First-principles data

r2SCAN meta-GGA gives Sc11Pt4Al9 (space group Cmmm) a density of 5.53 g/cm³, an energy above competing phases of 5 meV/atom, a cohesive energy of 4.97 eV/atom and a states at Fermi level of 0.43 per eV per atom.
r2SCAN+rVV10 predicts that Ag8Cd3AuGe4Te12Se4 (space group Cm) has a density of 6.16 g/cm³, an energy above competing phases of 46 meV/atom, a cohesive energy of 2.96 eV/atom and a states at Fermi level of 0.28 per eV per atom.
r2SCAN meta-GGA predicts that diarsenic pentoxide (space group P4_12_12) has a density of 4.43 g/cm³, an energy above competing phases of -141 meV/atom and a cohesive energy of 4.01 eV/atom. In experiments on As2O5 (P212121), the cohesive energy is 4.32 eV per atom. In experiments on As2O5 (phase not stated), the density is 4.32 g/cm³ (described as amorphous powder).
OFR2 gives FeCo2 (space group P4/mmm) a density of 8.74 g/cm³ and a states at Fermi level of 0.83 per eV per atom.
r2SCAN meta-GGA predicts that Cr3S4-type FeTi2S4 (space group C2/m) has a density of 3.92 g/cm³, an energy above competing phases of 4 meV/atom, a cohesive energy of 5.01 eV/atom and a states at Fermi level of 0.32 per eV per atom. Experiment gives it a density of 3.95 g/cm³ (heideite).
r2SCAN meta-GGA gives Ti5Ga2C3 (space group R-3m) a density of 5.32 g/cm³, an energy above competing phases of 0 meV/atom, a cohesive energy of 6.08 eV/atom and a states at Fermi level of 0.29 per eV per atom.
r2SCAN+D4 predicts that cadmium telluromolybdate (space group P-42_1m) has a density of 5.69 g/cm³ and an energy above competing phases of 1 meV/atom. When it is measured, the density is 5.682 g/cm³ (tetragonal, calculated from X-ray cell).
r2SCAN+rVV10 gives LiTbS2 (space group R-3m) a density of 4.71 g/cm³ and an energy above competing phases of -35 meV/atom.
r2SCAN+rVV10 predicts that Tb3GaTe2 (space group Immm) has a density of 7.92 g/cm³, an energy above competing phases of 17 meV/atom and a states at Fermi level of 0.27 per eV per atom.
r2SCAN+rVV10 predicts that Zr3Si (space group P4_2/n) has a density of 6.11 g/cm³, an energy above competing phases of 27 meV/atom, a cohesive energy of 6.30 eV/atom and a states at Fermi level of 1.01 per eV per atom.
HSE06 hybrid DFT predicts that Ba3SnO (space group Imma) has a density of 5.56 g/cm³ and an energy above competing phases of -53 meV/atom.
r2SCAN meta-GGA predicts that La3TeS2 (space group P-3m1) has a density of 5.96 g/cm³, an energy above competing phases of 18 meV/atom, a cohesive energy of 5.55 eV/atom and a states at Fermi level of 0.55 per eV per atom.